Simulation summary

## Ag2Zn4Ga (C2/m)
r2SCAN results
single-crystal elastic constant C44: 46.3 GPa
single-crystal elastic constant C55: 28.9 GPa
single-crystal elastic constant C66: 33.0 GPa
single-crystal elastic constant C15: -0.4 GPa
single-crystal elastic constant C25: 9.7 GPa
single-crystal elastic constant C35: -12.9 GPa

## Ca2YBiO6 (R-3)
r2SCAN results
single-crystal elastic constant C15: -5.2 GPa

## LaC6N9 (Cmcm)
r2SCAN results
single-crystal elastic constant C44: 5.6 GPa
single-crystal elastic constant C55: 17.6 GPa
single-crystal elastic constant C66: 13.7 GPa

## Y4CSe3 (Cmmm)
r2SCAN results
single-crystal elastic constant C11: 156 GPa
single-crystal elastic constant C12: 43.7 GPa
single-crystal elastic constant C13: 70.4 GPa
single-crystal elastic constant C22: 182 GPa
single-crystal elastic constant C23: 28.0 GPa
single-crystal elastic constant C33: 173 GPa

## Ba3Au2Al2 (Immm)
r2SCAN results
single-crystal elastic constant C44: 15.1 GPa
single-crystal elastic constant C55: 4.3 GPa
single-crystal elastic constant C66: 9.8 GPa

## Sr3Mg7Ge4 (C2/m)
r2SCAN results
single-crystal elastic constant C11: 102 GPa
single-crystal elastic constant C12: 19.7 GPa
single-crystal elastic constant C13: 14.6 GPa
single-crystal elastic constant C22: 99.9 GPa
single-crystal elastic constant C23: 31.3 GPa
single-crystal elastic constant C33: 76.8 GPa

## KAg2SbS3 (P-1)
r2SCAN results
single-crystal elastic constant C45: 0.5 GPa
single-crystal elastic constant C46: 2.0 GPa
single-crystal elastic constant C56: 0.1 GPa

## Mn5Ru6Ga (Cmmm)
r2SCAN results
single-crystal elastic constant C44: 151 GPa
single-crystal elastic constant C55: 152 GPa
single-crystal elastic constant C66: 73.7 GPa